First-principles data

Compound & Case & Functional & Remark & ν$_{res}$, lowest resonant scattering frequency of phonons, sharp or broad, from phase shifts [THz] \\
\hline
beta-Si$_{3}$N$_{4}$ & antimony at the silicon position (SbSi), charge state -1, Sb relaxed off-center, resembling an interstitial–vacancy pair & r²SCAN + T-matrix & not checked against measurements; the defect's scattering is probably a little low; a charged defect's resonance can depend on the cell's size; this method makes the pure crystal's conductivity far too high & 3.3 \\
4H-SiC & zirconium at the silicon position (ZrSi), neutral defect on a quasi-cubic Si site of the 4H lattice & PBEsol (partly with r²SCAN force constants) + T-matrix & not checked against measurements; from a small supercell, whose images affect the defect strongly & 4.0 \\